Computed values

single Ga atom on suspended single-layer GaSe with one V_Se in the top face, initial adsorption site, atom arriving from below | r2SCAN+rVV10 (remark: this method missed its lab check) | signed height from the midplane of the layer, positive above -4.39 Å
splitting of a free BCl2(NH3) molecule into neutral BCl(NH3) and Cl fragments | r2SCAN-D4//ωB97X-D3(BJ) (remark: not checked against measurements) | BDE(0 K) 4.65 eV